Within r2SCAN, an O atom (bonded to 3 In and 1 Zn; 2.89 Å from the defect) at interstitial H (charge +1; as a hydroxyl; nearest metals Zn at 2.5 Å, Zn at 2.5 Å, In at 2.7 Å, In at 2.7 Å and In at 2.8 Å) in amorphous indium-zinc oxide (5:1 In:Zn) (remark: not checked against measurements; a learned potential made the glass; without the cell's charged background, about 0.2 eV higher per unit of positive charge; with the core hole its sign may differ) is found to have an initial-state ΔBE(O 1s) vs. the O mean in the defect-free film of -0.16 eV and an initial-state O 1s core-level binding energy shift relative to the same atom in the defect-free structure of -0.09 eV.
Within r2SCAN+rVV10, a free-standing (100) film of 6 cation layers cut from antipolar orthorhombic (Pbca) HfO2 (indexed on a 10.0 × 5.2 × 5.0 Å cell, with 1 × (3 O replaced by 2 N) on each face per 26 Å² cell) (remark: not checked against measurements; the bare film is only metastable) is found to have an energy to replace 3 O of the bare film with 2 N, using NH$_{3}$ and producing H$_{2}$O (negative if favored) of 5.207 eV and an IP − IP_bare (each from the bulk valence band edge and averaged over both faces) of -0.30 eV.
Within r2SCAN, Cu at the Ga position adjacent to O at the As position in zinc-blende GaAs (space group F$\bar{4}$3m, no. 216) (q = -1, C3v) is found to have an O–Ga separation averaged over 3 neighbours of the defect's oxygen atom (64-site supercell, single-k-point sampling) of 2.015 angstrom and a net μ$_{spin}$ of 0 μB.
The reaction Sc* + 3 F* + H(Me2amd)(g) → Sc vacancy + ScF2(Me2amd)(g) + HF(g) (Me2amd = N,N'-dimethylacetamidinate) at a top Sc atom (originally bonded to 6 F) on six-coordinated surface site of ScF$_{3}$(100) (1.62 nm² slab cell) was studied in ωB97M-V//r2SCAN+rVV10 (remark: r2SCAN+rVV10 missed its lab check on which materials etch; includes a rearrangement of the surface; the vacancy's form may be peculiar to r2SCAN+rVV10), where its overall energy of reaction per atom etched equals 4.48 eV.
Within HISS, F at the O position adjacent to H in an interstitial position in alpha-Al$_{2}$O$_{3}$ (space group R$\bar{3}$c, no. 167) (overall spin moment 1 μB when the defect charge is +1, 0 μB when it is 0) (remark: one charge is never the lowest (negative U); one vibration describes it poorly; such barriers missed their lab check, and real ones can be far lower) is found to have a ΔE$_{b}$ for electron capture, q = +1 (classical, from potential energy curves along the configuration coordinate) of 0.91 eV, a Marcus barrier for conduction-band electron capture by the +1 charge state of 0.24 eV, a classical hole capture barrier at charge 0 from the configuration coordinate diagram of 0.35 eV and an activation barrier for capture of a hole at charge 0, Marcus model of 0.19 eV.
Within HSE06 on r2SCAN geometries, an O atom (bonded to 1 In and 3 Zn; 3.21 Å from the defect) at interstitial H (charge -1; as H on metal; nearest metals In at 1.8 Å, Zn at 2.5 Å, Zn at 2.6 Å, Zn at 2.7 Å and Zn at 3.2 Å) in amorphous indium-zinc oxide (1:3 In:Zn) (remark: such values missed their lab check; a learned potential made the glass; usually not the lowest form at this charge) is found to have a C_Q (e²qQ/h) of ¹⁷O of -2.58 MHz.
Within r2SCAN with HSE06 band edges, Bi at the Al position in luzonite Ga$_{0.75}$Al$_{0.25}$As (chemically ordered alloy, growth conditions giving the lowest formation energy, Δμ(Bi) = 0 eV, Δμ(Al) = -1.2 eV with respect to elemental Bi and Al) (remark: not checked against measurements) is found to have a charge-state +2 formation energy (E$_{F}$ at the VB maximum) of 0.54 eV, a charge-state +1 formation energy (E$_{F}$ at the VB maximum) of 0.90 eV, a charge-state 0 formation energy (E$_{F}$ at the VB maximum) of 1.81 eV, a charge-state -1 formation energy (E$_{F}$ at the VB maximum) of 3.94 eV, a charge-state -2 formation energy (E$_{F}$ at the VB maximum) of 5.92 eV and a formation energy (E$_{F}$ = E$_{g}$/2) of 1.74 eV.
The band of the umbrella of CH3 bonded to Si (one mode per cell) at the reacting site after the step SiH3CH3(g) → SiH2CH3* + H* (at the two atoms of one dimer (bare Si and bare Si)) on clean Si$_{0.25}$Ge$_{0.75}$(001)-2×1 slab (2.5 nm² per periodic cell) was studied in PBEsol (remark: not checked against measurements; the product may have lower forms), where its integrated IR absorption intensity per cell, polarised along the surface normal equals 0.5 km/mol.
Within LC-ωPBE-D3(BJ)/SMD//B3LYP-D4 with no outer waters and a literature proton hydration energy, the loss of H⁺ from [Au(C$_{2}$H$_{4}$O$_{2}$)(OH)(H$_{2}$O)$_{2}$]²⁺ to form [Au(C$_{2}$H$_{3}$O$_{2}$)(OH)(H$_{2}$O)$_{2}$]⁺ in aqueous solution (ligand, in any protonation state: acetate) (remark: the same calculation in ωB97M-V/SMD missed its lab check; the method's mean absolute error on like measurements is 4.1 log units) is found to have an acid dissociation exponent at 25 °C of -9.0.
an isolated Hf adatom at the B-type step (triangular microfacet) on Cu(111) was studied in r2SCAN+rVV10 (remark: this method missed its lab check on metal adatoms; one such structure, met by chance), where its adsorption energy from the free atom, once it has entered or rearranged the surface equals -6.104 eV.
Within r2SCAN+rVV10//rev-vdW-DF2, the Al-terminated Ni$_{2}$Al$_{3}$(10$\bar{1}$1) surface with adsorbed Al(N(CH$_{3}$)$_{2}$)F (remark: the same calculation in rev-vdW-DF2 missed its lab check) is found to have an E$_{f}$ [Al(s)/CH$_{4}$(g)/NH$_{3}$(g)/HF(g)/H$_{2}$(g) references] of -1.35 eV.
Within r2SCAN, a Ga atom (bonded to 4 O; 3.42 Å from the defect) at an O vacancy (charge +2; the missing O was bonded to 1 In, 1 Ga and 2 Zn; nearest metals Ga at 2.2 Å, Zn at 2.2 Å, Zn at 2.3 Å, In at 2.5 Å and Zn at 2.9 Å) in amorphous oxide with a metal composition of In:Ga:Zn = 1:3:6 (remark: such values missed their lab check; a learned potential made the glass) is found to have a ⁷¹Ga C_Q of 10.4 MHz and a quadrupolar asymmetry of 0.57.
Within optB88-vdW//rev-vdW-DF2, the elementary step H$_{2}$O(ad) → OH(ad) + H(ad) on acac-modified Rh(211) (ligand density 1.7 nm⁻²) (1.78 nm² cell, acac: acetylacetonate) (remark: the same calculation in rev-vdW-DF2 missed its lab check on clean surfaces' barriers; the clean surface's cell may differ in width) is found to have a transition-state energy relative to that on the clean surface, both referenced to the gas phase of -0.03 eV.
An isolated 1.14 nm thick (111) slab of TaN (space group Fm$\bar{3}$m, no. 225) (9-atomic-layer slab with two Ta-terminated surfaces) was studied in PBEsol on rescaled r2SCAN geometries, where its N(E$_{F}$) equals 0.433 states/(eV atom).
A surface Zr atom (bonded to 6 O and H; 1.4 Å below the adsorbate-free surface's top heavy atom; one of 3 alike) beside intact adsorbed Si2H6 on clean m-ZrO$_{2}$($\bar{1}$11) (adsorbate coverage of 0.75 per nm²) was studied in r2SCAN ΔSCF on r2SCAN+rVV10 geometries (remark: its lab check passed, but had no case like this; at best metastable, as a reacted form is lower; less sure, as electrons probably drifted into a level that the hole pulls down; less sure for a transition metal in a compound), where its Zr 3d5/2 relative binding energy (substrate line set to zero) equals -0.09 eV and its ΔBE_final(Zr 3d5/2) vs. substrate peak equals -0.08 eV.
Within ωB97M-V//ωB97X-D3(BJ) (ωB97X-V for some structures), the gas-phase reaction MoOCl4 + Si(CH3)(OSiH3)3 → Mo(OSi(OSiH3)3)(CH3)Cl4 (second reactant: a molecular model of a methyl; surface modeled: a low-k organosilicate) (remark: not checked against measurements; a lower saddle may exist) is found to have an activation enthalpy at 298 K relative to the separated reactants on the singlet surface of 205.3 kJ/mol.
Within r2SCAN, C substituting for P at the P core of a 90° Shockley partial in InP (space group F$\bar{4}$3m, no. 216) (Burgers vector 1/6⟨112⟩, line along ⟨110⟩, glide plane (111), core structure: glide set, with the double-period reconstruction, one defect per 16.7 Å of line) is found to have a nearest-neighbor distance of C at the dislocation core, charge state -1 of 2.17 angstrom, a Löwdin charge on C at the dislocation core in charge state -1 of -0.86 e, a distance r from the core center, most stable site, charge state -1 of 4.2 angstrom and an excess Voronoi cell volume in the defect-free core at its preferred segregation site (charge state -1) of -5.9 %.
An O atom (bonded to 2 In and 1 Ga; 3.98 Å from the defect) at an O vacancy (charge 0; the missing O was bonded to 2 In and 2 Zn; nearest metals Zn at 1.8 Å, In at 1.9 Å, Zn at 2.1 Å, In at 2.4 Å and Ga at 3.4 Å) in amorphous oxide with a metal composition of In:Ga:Zn = 4:2:3 was studied in r2SCAN (remark: not checked against measurements; a learned potential made the glass; with the core hole its sign may differ), where its initial-state ΔBE(O 1s) vs. the O mean in the defect-free film equals -0.60 eV and its initial-state O 1s core-level binding energy shift relative to the same atom in the defect-free structure equals -0.10 eV.
Within r2SCAN+rVV10, an α-In$_{2}$Se$_{3}$-type monolayer of GaInS$_{3}$ (S-Ga-S-In-S from the bottom) (AbBaC-stacked and polar, strained to the lattice of the polar form, which has its tetrahedral metal below) (remark: not checked against measurements) is found to have an energy relative to the polar phase of 3.18 meV per 5-atom cell.
ZnEt2 adsorbed on Ge(100)-(2×1), with one SH and one H on each dimer, and every SH on the same side of the row (molecular adsorbate, areal density 0.78 nm⁻²) was studied in RPBE-D3//r2SCAN+rVV10 (remark: not checked against measurements; at best metastable, as a reacted form is lower in r2SCAN+rVV10), where its electronic adsorption energy ΔE$_{ads}$, exothermic negative equals -0.58 eV.
The reaction Al* + 3 F* + iPrOH(g) → Al vacancy + AlF2(OiPr)(g) + HF(g) at a top Al atom (originally bonded to 5 F) on fivefold-coordinated site on the α-AlF$_{3}$ (01$\bar{1}$2) surface (1.92 nm² slab cell) was studied in rev-vdW-DF2//r2SCAN+rVV10 (remark: r2SCAN+rVV10 missed its lab check on which materials etch), where its overall energy of reaction per atom etched equals 5.21 eV.
Within r2SCAN+rVV10, an isolated Ir adatom on strained Ag(111) (in-plane ε$_{xx}$ = ε$_{yy}$ = −3%) (remark: this method missed its lab check on metal adatoms; functionals disagree on its spin) is found to have an atomic adsorption energy with respect to the isolated atom (negative means binding) of -3.169 eV.
Within RPBE, Lu$_{2}$Au$_{2}$In (space group P4/mbm, no. 127) (remark: not checked against measurements; the lattice has imaginary phonons at 295 K in one or more functionals) is found to have a Fermi surface area (both spin channels included) of 19.4 Å⁻², a ⟨v$_{F}$⟩ of 5.78 ×10⁵ m/s and a N(E$_{F}$) of 0.581 states/(eV atom).
RuSi (space group Pm-3m) (under a constant hydrostatic tension of 2 GPa, in tension along [100], other stresses relaxed, stress and strain counted from the hydrostatic state) was studied in r2SCAN (remark: past the first instability in r2SCAN), where its minimum Ru–Ru distance at maximum stress among atoms that are neighbors in the unstrained crystal equals 2.84 angstrom, its longest Ru–Ru bond length at peak stress (bonds as defined in the unstrained crystal) equals 3.24 angstrom, its minimum Si–Si distance at maximum stress among atoms that are neighbors in the unstrained crystal equals 2.84 angstrom, its longest Si–Si bond length at peak stress (bonds as defined in the unstrained crystal) equals 3.24 angstrom, its d$_{min}$(Ru–Si) at peak stress (neighbor pairs of the unstrained lattice) equals 2.58 angstrom and its length of the longest original Ru–Si bond at the stress maximum equals 2.58 angstrom.